Simulation summary

We ran DFT (r2SCAN) on Mn2CoIn in #44 and found that its plasma frequency is 2.57 eV, its rms Fermi velocity is 3.38 ×10⁵ m/s, its resistivity times mean free path is 27.6 ×10⁻¹⁶ Ω m², its lowest plasma frequency is 1.38 eV, its highest plasma frequency is 3.52 eV and its resistivity times mean free path along best axis is 15.9 ×10⁻¹⁶ Ω m².
When La3Ir3Zn2 in #63 is calculated with DFT (r2SCAN), the plasma frequency is 2.66 eV, the rms Fermi velocity is 3.35 ×10⁵ m/s, the resistivity times mean free path is 24.6 ×10⁻¹⁶ Ω m², the lowest plasma frequency is 2.33 eV, the highest plasma frequency is 3.20 eV and the resistivity times mean free path along best axis is 17.2 ×10⁻¹⁶ Ω m².
We ran r²SCAN+rVV10 on SrCa2AgN in P4/mmm and found that its plasma frequency is 3.48 eV, its rms Fermi velocity is 4.65 ×10⁵ m/s, its resistivity times mean free path is 20.8 ×10⁻¹⁶ Ω m², its lowest plasma frequency is 3.43 eV, its highest plasma frequency is 3.58 eV and its resistivity times mean free path along best axis is 19.5 ×10⁻¹⁶ Ω m².
We ran DFT (r2SCAN) on Th7Pb in #225 and found that its plasma frequency is 4.24 eV, its rms Fermi velocity is 3.95 ×10⁵ m/s and its resistivity times mean free path is 11.5 ×10⁻¹⁶ Ω m².
When Hf3Mn2Ga in #123 is calculated with DFT (r2SCAN), the plasma frequency is 3.40 eV, the rms Fermi velocity is 3.89 ×10⁵ m/s, the resistivity times mean free path is 19.2 ×10⁻¹⁶ Ω m², the lowest plasma frequency is 2.18 eV, the highest plasma frequency is 3.87 eV and the resistivity times mean free path along best axis is 14.9 ×10⁻¹⁶ Ω m².
We ran DFT (r2SCAN) on YMg3Ni8 in #160 and found that its plasma frequency is 3.33 eV, its rms Fermi velocity is 2.36 ×10⁵ m/s, its resistivity times mean free path is 11.2 ×10⁻¹⁶ Ω m², its lowest plasma frequency is 3.02 eV, its highest plasma frequency is 3.48 eV and its resistivity times mean free path along best axis is 10.7 ×10⁻¹⁶ Ω m².
We ran DFT (r2SCAN) on ordered Ba0.75Sr0.25Mg2 in #160 and found that its plasma frequency is 3.04 eV, its rms Fermi velocity is 3.35 ×10⁵ m/s, its resistivity times mean free path is 19.9 ×10⁻¹⁶ Ω m², its lowest plasma frequency is 2.84 eV, its highest plasma frequency is 3.13 eV and its resistivity times mean free path along best axis is 18.9 ×10⁻¹⁶ Ω m².
We ran DFT (r2SCAN) on CuSbSe in #62 and found that its plasma frequency is 0.33 eV, its rms Fermi velocity is 2.42 ×10⁵ m/s, its lowest plasma frequency is 0.24 eV, its highest plasma frequency is 0.41 eV and its resistivity times mean free path along best axis is 811 ×10⁻¹⁶ Ω m².
We ran DFT (r2SCAN) on La2GaSn in #11 and found that its plasma frequency is 2.51 eV, its rms Fermi velocity is 4.15 ×10⁵ m/s, its resistivity times mean free path is 35.1 ×10⁻¹⁶ Ω m², its lowest plasma frequency is 1.68 eV, its highest plasma frequency is 3.54 eV and its resistivity times mean free path along best axis is 17.9 ×10⁻¹⁶ Ω m².
We ran DFT (r2SCAN) on La4Ru2Pd in #43 and found that its plasma frequency is 1.46 eV, its rms Fermi velocity is 1.93 ×10⁵ m/s, its resistivity times mean free path is 47.9 ×10⁻¹⁶ Ω m², its lowest plasma frequency is 1.45 eV, its highest plasma frequency is 1.46 eV and its resistivity times mean free path along best axis is 46.7 ×10⁻¹⁶ Ω m².
We ran r²SCAN+rVV10 on NaAg5Br8 in #82 and found that its plasma frequency is 1.68 eV, its rms Fermi velocity is 1.94 ×10⁵ m/s, its resistivity times mean free path is 36.3 ×10⁻¹⁶ Ω m², its lowest plasma frequency is 1.18 eV, its highest plasma frequency is 1.88 eV and its resistivity times mean free path along best axis is 28.5 ×10⁻¹⁶ Ω m².
When Sr4Pt3Ga in #25 is calculated with DFT (r2SCAN), the plasma frequency is 3.08 eV, the rms Fermi velocity is 5.28 ×10⁵ m/s, the resistivity times mean free path is 29.6 ×10⁻¹⁶ Ω m², the lowest plasma frequency is 1.79 eV, the highest plasma frequency is 3.86 eV and the resistivity times mean free path along best axis is 19.6 ×10⁻¹⁶ Ω m².
When La8Bi5Se in #82 is calculated with r²SCAN+rVV10, the plasma frequency is 1.67 eV, the rms Fermi velocity is 1.92 ×10⁵ m/s, the resistivity times mean free path is 36.2 ×10⁻¹⁶ Ω m², the lowest plasma frequency is 1.49 eV, the highest plasma frequency is 1.75 eV and the resistivity times mean free path along best axis is 32.8 ×10⁻¹⁶ Ω m².
We ran DFT (r2SCAN) on Ca5Ge2Si in #140 and found that its plasma frequency is 0.78 eV, its rms Fermi velocity is 1.83 ×10⁵ m/s, its resistivity times mean free path is 180 ×10⁻¹⁶ Ω m², its lowest plasma frequency is 0.75 eV, its highest plasma frequency is 0.80 eV and its resistivity times mean free path along best axis is 162 ×10⁻¹⁶ Ω m².
When Mo2Rh5Pt2 in C2/m is calculated with DFT (r2SCAN), the plasma frequency is 3.79 eV, the rms Fermi velocity is 3.03 ×10⁵ m/s, the resistivity times mean free path is 11.3 ×10⁻¹⁶ Ω m², the lowest plasma frequency is 3.28 eV, the highest plasma frequency is 4.20 eV and the resistivity times mean free path along best axis is 9.15 ×10⁻¹⁶ Ω m².
When V7Mo3Cr2 in #139 is calculated with DFT (r2SCAN), the plasma frequency is 5.03 eV, the rms Fermi velocity is 3.61 ×10⁵ m/s, the resistivity times mean free path is 7.67 ×10⁻¹⁶ Ω m², the lowest plasma frequency is 3.65 eV, the highest plasma frequency is 5.59 eV and the resistivity times mean free path along best axis is 6.22 ×10⁻¹⁶ Ω m².
We ran DFT (r2SCAN) on Mg3Rh4Ge in #139 and found that its plasma frequency is 5.75 eV, its rms Fermi velocity is 7.57 ×10⁵ m/s, its resistivity times mean free path is 11.9 ×10⁻¹⁶ Ω m², its lowest plasma frequency is 5.35 eV, its highest plasma frequency is 5.93 eV and its resistivity times mean free path along best axis is 11.0 ×10⁻¹⁶ Ω m².
When Ca2IrPtZn in #44 is calculated with DFT (r2SCAN), the plasma frequency is 4.19 eV, the rms Fermi velocity is 6.92 ×10⁵ m/s, the resistivity times mean free path is 20.6 ×10⁻¹⁶ Ω m², the lowest plasma frequency is 3.47 eV, the highest plasma frequency is 4.74 eV and the resistivity times mean free path along best axis is 17.3 ×10⁻¹⁶ Ω m².
When HfZrRhIr in #216 is calculated with DFT (r2SCAN), the plasma frequency is 6.22 eV, the rms Fermi velocity is 5.49 ×10⁵ m/s and the resistivity times mean free path is 7.27 ×10⁻¹⁶ Ω m².
When Nb4Fe3Si5 in #38 is calculated with DFT (r2SCAN), the plasma frequency is 1.51 eV, the rms Fermi velocity is 1.83 ×10⁵ m/s, the resistivity times mean free path is 43.9 ×10⁻¹⁶ Ω m², the lowest plasma frequency is 1.25 eV, the highest plasma frequency is 1.67 eV and the resistivity times mean free path along best axis is 33.8 ×10⁻¹⁶ Ω m².
When ordered SrMg1.5Cd0.5 in #166 is calculated with DFT (r2SCAN), the plasma frequency is 4.53 eV, the rms Fermi velocity is 5.59 ×10⁵ m/s, the resistivity times mean free path is 15.1 ×10⁻¹⁶ Ω m², the lowest plasma frequency is 4.48 eV, the highest plasma frequency is 4.65 eV and the resistivity times mean free path along best axis is 14.6 ×10⁻¹⁶ Ω m².
When La2RuPN in #129 is calculated with DFT (r2SCAN), the plasma frequency is 2.42 eV, the rms Fermi velocity is 2.73 ×10⁵ m/s, the resistivity times mean free path is 24.9 ×10⁻¹⁶ Ω m², the lowest plasma frequency is 2.38 eV, the highest plasma frequency is 2.48 eV and the resistivity times mean free path along best axis is 22.9 ×10⁻¹⁶ Ω m².
We ran DFT (r2SCAN) on CaCoRuB2 in I-4m2 and found that its plasma frequency is 4.05 eV, its rms Fermi velocity is 4.11 ×10⁵ m/s, its resistivity times mean free path is 12.6 ×10⁻¹⁶ Ω m², its lowest plasma frequency is 2.73 eV, its highest plasma frequency is 4.57 eV and its resistivity times mean free path along best axis is 9.81 ×10⁻¹⁶ Ω m².
When MnCo3Ge2 in #164 is calculated with DFT (r2SCAN), the plasma frequency is 4.50 eV, the rms Fermi velocity is 5.53 ×10⁵ m/s, the resistivity times mean free path is 14.3 ×10⁻¹⁶ Ω m², the lowest plasma frequency is 3.98 eV, the highest plasma frequency is 4.74 eV and the resistivity times mean free path along best axis is 12.7 ×10⁻¹⁶ Ω m².
We ran DFT (r2SCAN) on Sc2HfGe2 in #127 and found that its plasma frequency is 2.79 eV, its rms Fermi velocity is 2.67 ×10⁵ m/s, its resistivity times mean free path is 18.1 ×10⁻¹⁶ Ω m², its lowest plasma frequency is 2.43 eV, its highest plasma frequency is 2.95 eV and its resistivity times mean free path along best axis is 16.9 ×10⁻¹⁶ Ω m².
We ran DFT (r2SCAN) on Cu5Au6Al in #10 and found that its plasma frequency is 7.39 eV, its rms Fermi velocity is 10.5 ×10⁵ m/s, its resistivity times mean free path is 9.79 ×10⁻¹⁶ Ω m², its lowest plasma frequency is 7.32 eV, its highest plasma frequency is 7.46 eV and its resistivity times mean free path along best axis is 9.59 ×10⁻¹⁶ Ω m².
When Pd8Cu in #139 is calculated with DFT (r2SCAN), the plasma frequency is 5.95 eV, the rms Fermi velocity is 3.72 ×10⁵ m/s, the resistivity times mean free path is 6.55 ×10⁻¹⁶ Ω m², the lowest plasma frequency is 5.88 eV, the highest plasma frequency is 6.07 eV and the resistivity times mean free path along best axis is 6.54 ×10⁻¹⁶ Ω m².
When ScPd6Tl in P4/mmm is calculated with DFT (r2SCAN), the plasma frequency is 3.82 eV, the rms Fermi velocity is 3.99 ×10⁵ m/s, the resistivity times mean free path is 16.6 ×10⁻¹⁶ Ω m², the lowest plasma frequency is 3.75 eV, the highest plasma frequency is 3.95 eV and the resistivity times mean free path along best axis is 15.8 ×10⁻¹⁶ Ω m².
We ran DFT (r2SCAN) on Sc3CuZn2 in Cmmm and found that its plasma frequency is 4.67 eV, its rms Fermi velocity is 4.56 ×10⁵ m/s, its resistivity times mean free path is 10.6 ×10⁻¹⁶ Ω m², its lowest plasma frequency is 4.61 eV, its highest plasma frequency is 4.74 eV and its resistivity times mean free path along best axis is 10.4 ×10⁻¹⁶ Ω m².
When Ba2GaAl4Ge3 in P-4m2 is calculated with DFT (r2SCAN), the plasma frequency is 4.99 eV, the rms Fermi velocity is 8.39 ×10⁵ m/s, the resistivity times mean free path is 18.2 ×10⁻¹⁶ Ω m², the lowest plasma frequency is 1.35 eV, the highest plasma frequency is 6.04 eV and the resistivity times mean free path along best axis is 12.8 ×10⁻¹⁶ Ω m².
We ran DFT (r2SCAN) on LuFe6Ge6 in P6/mmm and found that its plasma frequency is 2.40 eV, its rms Fermi velocity is 2.82 ×10⁵ m/s, its resistivity times mean free path is 25.4 ×10⁻¹⁶ Ω m², its lowest plasma frequency is 2.27 eV, its highest plasma frequency is 2.65 eV and its resistivity times mean free path along best axis is 22.8 ×10⁻¹⁶ Ω m².
We ran DFT (r2SCAN) on Ba3ZrRuO7 in #107 and found that its plasma frequency is 1.68 eV, its rms Fermi velocity is 3.44 ×10⁵ m/s, its resistivity times mean free path is 63.3 ×10⁻¹⁶ Ω m², its lowest plasma frequency is 0.06 eV, its highest plasma frequency is 2.06 eV and its resistivity times mean free path along best axis is 42.2 ×10⁻¹⁶ Ω m².